{"compound": "ordered HfTe₀.₅Se₁.₅", "space_group": "P3̄m1", "system": "two-dimensional structure, 2-layer stack", "method": "LDA", "work function [eV]": 5.3}
{"compound": "LiZn", "system": "(111) surface slab, thickness t ≈ 11 Å", "method": "LDA", "work function [eV]": 2.9}
{"compound": "beta-MoGe₂(001) surface", "system": "thickness t = 8.2 Å", "method": "PBE", "work function [eV]": 4.5}
{"compound": "β-MoSi₂(0001) surface", "system": "thickness t = 8.8 Å", "method": "HSE06", "work function [eV]": 4.3, "expt.": "MoSi2 (I4/mmm): work function = 4.73 eV"}
{"compound": "C11b WSi₂(001) surface", "system": "thickness t = 15.7 Å", "method": "PBEsol", "work function [eV]": 4.5, "expt.": "WSi2 (I4/mmm): work function = 4.62 eV"}
{"compound": "Ru", "system": "(111) film, about 11 Å thick", "method": "PBEsol", "work function [eV]": 5.1}
{"compound": "Cu3Au-type VPt₃(111) surface", "system": "thickness t = 8.9 Å", "method": "BLYP", "work function [eV]": 4.7}
{"compound": "ordered Hf₀.₅Zr₀.₅C(112̄0) surface", "space_group": "R3̄m", "system": "thickness t = 6.6 Å", "method": "PBEsol", "work function [eV]": 3.2}
{"compound": "Ga₂CO(112̄0) surface", "space_group": "P3m1", "system": "thickness t = 8.3 Å", "method": "BLYP", "work function [eV]": 4.7}
{"compound": "CoNiB₂(100) surface", "space_group": "P2₁/m", "system": "thickness t = 7.4 Å", "method": "PBEsol", "work function [eV]": 5.2}
{"compound": "NbAs(100) surface", "space_group": "I4₁md", "system": "thickness t = 6.9 Å", "method": "HSEsol", "work function [eV]": 4.8}
{"compound": "TaW(100) surface", "space_group": "Cmmm", "system": "thickness t = 9.6 Å", "method": "PBEsol", "work function [eV]": 4.1}
{"compound": "RuO2", "space_group": "P42/mnm", "system": "(100) surface, 4.5 Å film", "method": "PBEsol", "work function [eV]": 5.4, "expt.": "RuO2 (tetragonal, P42/mnm): work function = 5.2 eV"}
{"compound": "alpha-Hf(101̄0) surface", "system": "thickness t = 5.5 Å", "method": "r2SCAN", "work function [eV]": 4.0, "expt.": "Hf (P63/mmc): work function = 3.53 eV (thermionic)"}
{"compound": "HfTi₂N₃(101̄0) surface", "space_group": "P3̄m1", "system": "thickness t = 10.6 Å", "method": "LDA", "work function [eV]": 4.3}
{"compound": "W₃GeSi₅(010) surface", "space_group": "Fmm2", "system": "thickness t = 13.7 Å", "method": "PBEsol", "work function [eV]": 4.4}
{"compound": "Zr₂N(001) surface", "space_group": "P4₂/mnm", "system": "thickness t = 6.6 Å", "method": "r2SCAN+rVV10", "work function [eV]": 3.1}
{"compound": "PbSiGe₂(112̄0) surface", "space_group": "R3m", "system": "thickness t = 12.7 Å", "method": "LDA", "work function [eV]": 4.7}
{"compound": "HfNb2CN2", "space_group": "Immm", "system": "(001) surface, 14.1 Å film", "method": "PBE", "work function [eV]": 3.3}
{"compound": "Fe2Mn", "space_group": "P-3m1", "system": "(0001) surface, 11.9 Å film", "method": "PBEsol", "remark": "not the ground state; doubtful", "work function [eV]": 5.1}
{"compound": "orthorhombic Fe₂N(001) surface", "system": "thickness t = 4.7 Å", "method": "PBE", "work function [eV]": 3.9}
{"compound": "ThCr2Si2-type BaNi₂As₂(101) surface", "system": "thickness t = 11.6 Å", "method": "r2SCAN", "work function [eV]": 4.2}
{"compound": "Au₅Ag(100) surface", "space_group": "C2/m", "system": "thickness t = 21.5 Å", "method": "LDA", "work function [eV]": 5.5}
{"compound": "MoPt₂", "system": "(001) surface slab, thickness ≈ 12 Å, Ag substituted for the outermost Pt", "method": "optB88-vdW", "work function [eV]": 4.9}
{"compound": "ZnSiBi₂(112̄0) surface", "space_group": "R3m", "system": "thickness t = 6.8 Å", "method": "PBE", "work function [eV]": 4.4}
{"compound": "full-Heusler LiPd₂Ge(110) surface", "system": "thickness t = 4.2 Å", "method": "PBEsol", "work function [eV]": 4.1}
{"compound": "PtPb₄(100) surface", "space_group": "P4/nbm", "system": "thickness t = 13.4 Å", "method": "PBEsol", "work function [eV]": 3.9}
{"compound": "TiVW₂N₂(100) surface", "space_group": "Imm2", "system": "thickness t = 6.3 Å", "method": "PBE", "work function [eV]": 3.9}
{"compound": "Hf₂Ti₂CN(010) surface", "space_group": "Cmmm", "system": "thickness t = 7.6 Å", "method": "PBE", "work function [eV]": 3.5}
{"compound": "HfSn2S5Se", "system": "P substituting for S (site 3 of 5) in a sheet, 6.67% P", "method": "PBEsol", "remark": "doubtful", "work function [eV]": 6.2}
{"compound": "Ti₂Ni₂GeSi(010) surface", "space_group": "P2₁/m", "system": "thickness t = 7.3 Å", "method": "r2SCAN+rVV10", "work function [eV]": 4.6}
{"compound": "ullmannite-type PdSbS", "space_group": "P213", "system": "(001) surface, 6.3 Å film", "method": "PBE", "work function [eV]": 4.8}